Computed values

We ran hybrid DFT (HSE06) on interstitial hydrogen in amorphous indium aluminum zinc oxide (In:Al:Zn = 3:1:2) (remark: a learned potential made the glass; not checked against measurements; the RPA puts such levels lower in energy) and found that its σ[ε(+1/-1)] over sites (q = -1: hydride only) is 0.20 eV.
We ran DFT (r2SCAN) on F_O in amorphous In-Ga-Zn-O (In:Ga:Zn = 5:1:3) (remark: a learned potential made the glass; not checked against measurements; some sites trap no further electrons; some of its traps are shallow in r2SCAN, and may ionise in a larger cell) and found that its standard deviation of the (+1/-1) charge transition level over sites is 0.26 eV.
We ran hybrid DFT (HSE06) on hydrogen interstitial (H_i) in amorphous In-Mg oxide with In:Mg = 5:1 (remark: a learned potential made the glass; not checked against measurements; the RPA puts such levels lower in energy) and found that its σ[ε(+1/-1)] over sites (q = -1: hydride only) is 0.20 eV.
We ran HISS on substitutional N on the O site in amorphous Ga-Zn-O (Ga:Zn = 2:1) (remark: a learned potential made the glass; not checked against measurements, and a related check on crystals missed; a single hole may be bound too weakly) and found that its standard deviation of the (+1/0) charge transition level over sites is 0.29 eV, its standard deviation of the (0/-1) charge transition level over sites is 0.41 eV, its intersite standard deviation of the height of the (+1/0) level above the top of the valence band is 0.28 eV and its intersite standard deviation of the height of the (0/-1) level above the top of the valence band is 0.50 eV.
We ran HISS on hydrogen interstitial (H_i) in amorphous In-W oxide with In:W = 14:1 (remark: a learned potential made the glass; not checked against measurements; single trapped electrons weren't searched, and may be lower in hybrids; some of its traps are shallow in r2SCAN, and may ionise in a larger cell) and found that its standard deviation of the (+1/-1) charge transition level over sites is 0.17 eV and its standard deviation among sites of the charge-state transition level (+1/-1), after any energetically downhill hop in either charge state is 0.15 eV.
We ran HISS on interstitial H in amorphous In2O3 (in cells of 150 atoms) (remark: a learned potential made the glass; not checked against measurements; some of its traps are shallow in r2SCAN, and may ionise in a larger cell) and found that its standard deviation of the (+1/-1) charge transition level over sites is 0.30 eV and its standard deviation among sites of the charge-state transition level (+1/-1), after any energetically downhill hop in either charge state is 0.29 eV.
When oxygen vacancy in amorphous Ga–Sn–O (Ga:Sn = 1:1) is calculated with HISS (remark: a learned potential made the glass; not checked against measurements; some of its traps are shallow in r2SCAN, and may ionise in a larger cell; at some sites another trap is over 1 eV lower), the standard deviation of the (+2/0) charge transition level over sites is 0.61 eV, the standard deviation among sites of the charge-state transition level (+2/0), after any energetically downhill hop in either charge state is 0.65 eV and the standard deviation over sites of the +2/0 transition level, both charges at one site is 0.50 eV.
We ran DFT (r2SCAN) on an O vacancy holding one H in amorphous InGaZnO4 (cooled at 270 K/ps) (remark: a learned potential made the glass; not checked against measurements; the RPA puts such levels lower in energy; some of its traps are shallow in r2SCAN, and may ionise in a larger cell; leaves out sites that trap nothing; at some sites another trap is over 1 eV lower) and found that its standard deviation of the (+1/-1) charge transition level over sites is 0.33 eV and its standard deviation among sites of the charge-state transition level (+1/-1), after any energetically downhill hop in either charge state is 0.29 eV.
When oxygen interstitial (O_i) in amorphous Ga-Zn oxide with Ga:Zn = 1:1 is calculated with DD-PBE0 (remark: a learned potential made the glass; not checked against measurements, and a related check on crystals missed), the standard deviation of the (0/-2) charge transition level over sites is 0.20 eV and the intersite standard deviation of the height of the (0/-2) level above the top of the valence band is 0.22 eV.
We ran DFT (r2SCAN) on hydrogen interstitial (H_i) in amorphous In-Sn oxide with In:Sn = 5:1 (remark: a learned potential made the glass; not checked against measurements; the RPA puts such levels lower in energy) and found that its σ[ε(+1/-1)] over sites (q = -1: hydride only) is 0.25 eV.
We ran DD-PBE0 on oxygen vacancy in amorphous In–Hf–O (In:Hf = 5:1) (remark: a learned potential made the glass; not checked against measurements; leaves out sites that trap nothing; some of its traps are shallow in r2SCAN, and may ionise in a larger cell) and found that its standard deviation of the (+2/0) charge transition level over sites is 0.35 eV, its standard deviation among sites of the charge-state transition level (+2/0), after any energetically downhill hop in either charge state is 0.33 eV and its standard deviation over sites of the +2/0 transition level, both charges at one site is 0.39 eV.
When single hydrogen atom at an oxygen vacancy site in amorphous In-Ga-Sn oxide, cation ratio In:Ga:Sn = 4:1:1 is calculated with HISS (remark: a learned potential made the glass; not checked against measurements; some of its traps are shallow in r2SCAN, and may ionise in a larger cell; leaves out sites that trap nothing; at some sites another trap is over 1 eV lower), the standard deviation of the (+1/-1) charge transition level over sites is 0.30 eV and the standard deviation among sites of the charge-state transition level (+1/-1), after any energetically downhill hop in either charge state is 0.44 eV.
We ran hybrid DFT (HSE06) on interstitial hydrogen in amorphous indium gallium magnesium oxide (In:Ga:Mg = 1:1:1) (remark: a learned potential made the glass; not checked against measurements; the RPA puts such levels lower in energy; some of its traps are shallow in r2SCAN, and may ionise in a larger cell) and found that its standard deviation of the (+1/-1) charge transition level over sites is 0.19 eV and its standard deviation among sites of the charge-state transition level (+1/-1), after any energetically downhill hop in either charge state is 0.18 eV.
When a substitutional H on an O site in amorphous indium lanthanum oxide (In/La = 5/1) is calculated with hybrid DFT (HSE06) (remark: a learned potential made the glass; not checked against measurements; the RPA puts such levels lower in energy; some of its traps are shallow in r2SCAN, and may ionise in a larger cell), the standard deviation of the (+1/-1) charge transition level over sites is 0.37 eV and the standard deviation among sites of the charge-state transition level (+1/-1), after any energetically downhill hop in either charge state is 0.25 eV.